At the harmonic transition-state theory on rev-vdW-DF2 level, cyclo[C(CH2CH3)CH(O)CHCHCHCH](ads) + O(ads) → cyclo[C(CH2CH2)CH(O)CHCHCHCH](ads) + OH(ads) on Ru(10-15) (remark: this method missed its lab check on barriers) shows a common logarithm of the rate constant of the forward reaction in s⁻¹ per site, at 200 °C and unit coverages of -3.8, a common logarithm of the rate constant of the forward reaction in s⁻¹ per site, at 300 °C and unit coverages of -0.9, a common logarithm of the rate constant of the forward reaction in s⁻¹ per site, at 400 °C and unit coverages of 1.1 and a log10 of the backward rate constant in site⁻¹ s⁻¹ at 300 °C and unit coverages of -0.7.
At the harmonic transition-state theory on optB88-vdW//rev-vdW-DF2 level, the elementary step CH2CHO* + * → CH2CO* + H* on Mo(110) (remark: the same calculation in rev-vdW-DF2 missed its lab check on barriers) shows a log10 of the forward rate coefficient in s⁻¹ at 200 °C of 8.1, a log10 of the forward rate coefficient in s⁻¹ at 300 °C of 9.0, a log10 of the forward rate coefficient in s⁻¹ at 400 °C of 9.7 and a log10 of the backward rate constant in site⁻¹ s⁻¹ at 300 °C and unit coverages of 5.5.